BiFeO<sub>6</sub>SnSr (R3) / optB88-vdW+U (remark: not the ground state) / maximum site-projected spin moment 4.245 μB